## monoclinic V6Mo2Mn in #12
MS-B86bl results
calculated energy gap: 0.00 eV

## CoPt3, (111)-oriented film, about 11 Å thick
HSE03 results
calculated energy gap: 0.00 eV